Simulation summary

We ran PBE on Pb3ZrSn2O9 (space group Pmm2) and found that its mean atomic volume is 14.5 Å^3/atom. When WSiO4 (space group P4/mmm) (at 5 GPa) is calculated with PBEsol, the mean atomic volume is 8.7 Å^3/atom.